HSE06 on r2SCAN+rVV10 geometries gives GaN (wurtzite), Sr content 16.7% and Sn content 16.7% of cation sites (cell relaxed to zero stress, single Ga₃₂Sr₈Sn₈N₄₈ SQS, all units switched together via the layered hexagonal phase) a calculated band gap (at the transition state) of 1.33 eV.
HSE06 on r2SCAN+rVV10 geometries gives centrosymmetric orthorhombic (Pbcn) HfO₂ with Y dopants on 6.25% of the metal sites and dopant-compensating vacancies on 1.56% of the O sites (coherent with the (001) plane of the polar phase at -3% biaxial strain, in its own most stable orientation, one SQS supercell (Hf₃₀Y₂O₆₃)) (remark: not checked against measurements) a calculated band gap (counting any defect levels) of 4.88 eV.
r2SCAN+rVV10 gives a SnS-type single-layer SnSiSeTe (top sublayer Si + Te, bottom sublayer Sn + Se) (polar initial guess, then relaxed) (remark: not checked against measurements; another form is lower than the polar one) a calculated band gap of 0.58 eV.
HSE06 on r2SCAN+rVV10 geometries predicts that polar orthorhombic ZrO₂ (space group 29) with cation-site Tm at 6.25% and compensating O vacancies on 1.56% of the O sublattice (σ = 0, single SQS configuration, Zr₃₀Tm₂O₆₃) (remark: not checked against measurements; 4f levels left out) has a calculated band gap (counting any defect levels) of 4.84 eV.
PBEsol gives planar-constrained hexagonal h-AlN with 16.7% of the cations replaced by Mg and 16.7% by Hf (epitaxially strained to the (0001) plane of the wurtzite phase at -1% biaxial strain, single Al₃₂Mg₈Hf₈N₄₈ SQS) (remark: the same calculation in HSE06 missed its lab check) a calculated band gap (counting any defect levels) of 0.87 eV.
HSE06 on r2SCAN+rVV10 geometries gives La/Ta co-substituted Pca2₁ ZrO₂ (La on 6.25% of cation sites, Ta on 6.25% of cation sites) (coherent with the (001) plane of the polar phase at 0% biaxial strain, in its own most stable orientation, one SQS supercell (Zr₂₈La₂Ta₂O₆₄)) (remark: not checked against measurements) a calculated band gap (counting any defect levels) of 5.22 eV.
HSE06 on r2SCAN+rVV10 geometries gives polar orthorhombic HfO₂ (space group 29) with cation-site Sc at 12.5% and compensating O vacancies on 3.12% of the O sublattice (biaxially strained (-2%) (001) film, single Hf₂₈Sc₄O₆₂ SQS, coherent polarization reversal by exchange of the polar and nonpolar spacer layers) a calculated band gap (at the transition state) of 5.49 eV.
DD-PBE0 on r2SCAN+rVV10 geometries predicts that a B1-MgO/B1-ZnO (111) superlattice (R-3m phase, 3/1 cation-layer periodicity, no external stress) (remark: not checked against measurements) has a calculated band gap of 6.36 eV.
r2SCAN predicts that polar orthorhombic ZrO₂ (No. 29) with 3.12% of the anions replaced by N and 1.56% of the O sites vacant to balance charge (constrained to polar-phase (001) (ε_biaxial = +2%), own most stable orientation, Zr₃₂O₆₁N₂ per cell) (remark: not checked against measurements) has a calculated band gap (counting any defect levels) of 3.71 eV.
LDA gives Al₀.₇₅Sc₀.₂₅N in the zinc blende structure with silicon occupying 2.08% of the cation sites and carbon 2.08% of the anion sites (σ = 0, single SQS configuration, Al₃₅Sc₁₂SiCN₄₇) (remark: the same calculation in HSE06 missed its lab check) a calculated band gap (counting any defect levels) of 2.33 eV.
HSE06 on r2SCAN+rVV10 geometries gives La,Nb co-doped antipolar orthorhombic Pbca HfO₂ with 6.25% La and 6.25% Nb on the cation sites (coherent with the (001) plane of the polar phase at 0% biaxial strain, in its own most stable orientation, one SQS supercell (Hf₂₈La₂Nb₂O₆₄)) (remark: not checked against measurements) a calculated band gap (counting any defect levels) of 4.54 eV.
HSE06 on r2SCAN+rVV10 geometries gives wurtzite AlN with Mg on 8.33% of the cation sites and Si on 8.33% of the cation sites ((0001) film at -3% biaxial strain, one quasi-random Al40Mg4Si4N48 cell, uniform polarization reversal through the layered hexagonal structure) a calculated band gap (at the transition state) of 4.70 eV.
HSE06 on r2SCAN+rVV10 geometries predicts that polar orthorhombic Hf₀.₅Zr₀.₅O₂ (space group 29) with cation-site Pr at 6.25% and compensating O vacancies on 1.56% of the O sublattice (zero stress, one Hf₁₅Zr₁₅Pr₂O₆₃ SQS supercell, coherent switching, oxygen moving across the cation planes, Pbcm pathway) (remark: 4f levels left out) has a calculated band gap (at the transition state) of 4.97 eV.
LDA predicts that C-doped antipolar Pbca ZrO₂ (3.12% of anion sites) with charge-compensating vacancies on 3.12% of the O sites (supercell of Zr₃₂C₂O₆₀, σ_ij = 0 for all components) (remark: not checked against measurements) has a calculated band gap (counting any defect levels) of 2.14 eV.
HSE06 on r2SCAN+rVV10 geometries predicts that polar orthorhombic Hf₀.₅Zr₀.₅O₂ with Ce substituting for 12.5% of the cations ((001) epitaxial film, biaxial strain of -2%, alloy modelled by one Hf₁₄Zr₁₄Ce₄O₆₄ SQS, spatially uniform switching via a tetragonal structure) has a calculated band gap (at the transition state) of 4.08 eV.
HSE06 on r2SCAN+rVV10 geometries gives layered hexagonal (held flat) AlN with Zr on 6.25% of the cation sites and compensating vacancies on 2.08% of the cation sites (clamped to the wurtzite phase's (0001) plane at +2% biaxial strain, one quasi-random Al44Zr3N48 cell) (remark: this method missed its lab check) a calculated band gap (counting any defect levels) of 3.69 eV.
HSE06 on r2SCAN+rVV10 geometries gives Er-doped antipolar orthorhombic Pbca ZrO₂ with 6.25% Er on the cation sites and 1.56% charge-compensating O vacancies on the O sites (coherent with the (001) plane of the polar phase at -2% biaxial strain, in its own most stable orientation, one SQS supercell (Zr₃₀Er₂O₆₃)) (remark: not checked against measurements; 4f levels left out) a calculated band gap (counting any defect levels) of 4.94 eV.
HSE06 on r2SCAN+rVV10 geometries predicts that AlN (wurtzite), Ca content 16.7% and Ti content 16.7% of cation sites ((0001) epitaxial film, -3% biaxial strain, alloy modeled by one Al₃₂Ca₈Ti₈N₄₈ SQS, polarization reversal of 48 formula units along the lowest path found without constraints) has a calculated band gap (at the transition state) of 2.65 eV.
HSE06 on r2SCAN+rVV10 geometries gives a bilayer of H-WSeTe (Se-W-Te from the bottom) in AbA BaB stacking (stacking sequence read from the bottom up, capital letters denote anions) (remark: not checked against measurements) a calculated band gap of 1.11 eV.
HSE06 on r2SCAN+rVV10 geometries gives Si/Sn co-substituted Pca2₁ ZrO₂ (Si on 3.12% of cation sites, Sn on 3.12% of cation sites) (zero stress, one Zr₃₀SiSnO₆₄ SQS supercell, coherent switching, oxygen moving across the cation planes, Pbcm pathway) a calculated band gap (at the transition state) of 5.21 eV.
HSE06 on r2SCAN+rVV10 geometries predicts that wurtzite GaN with 8.33% Cr on the cation sublattice (stress-free, one Ga₄₄Cr₄N₄₈ SQS, most favourable unconstrained ferroelectric reversal path identified in a cell of 48 f.u.) has a calculated band gap (at the transition state) of 1.89 eV.
HSE06 on r2SCAN+rVV10 geometries predicts that TiO₂ in the rutile structure with Ti partially replaced by Zn and Sb (4 and 8, respectively, in 12 formula units) (energetically most favorable arrangement found, stress-free cell (P42/mnm)) (remark: not checked against measurements) has a calculated band gap of 2.80 eV.
LDA predicts that antipolar orthorhombic ZrO₂ (space group Pbca) doped with Al on 6.25% of cation sites and compensating vacancies on 1.56% of O sites, dopants filling successive adjacent cation planes stacked along the polar-phase c axis (supercell of Zr₃₀Al₂O₆₃, σ_ij = 0 for all components) (remark: not checked against measurements) has a calculated band gap (counting any defect levels) of 3.75 eV.
HSE06 on r2SCAN+rVV10 geometries gives wurtzite ZnS with Cd on 41.7% of the cation sites (stress-free, one quasi-random Zn28Cd20S48 cell, lowest unconstrained path found for polarization reversal in 48 formula units) a calculated band gap (at the transition state) of 2.80 eV.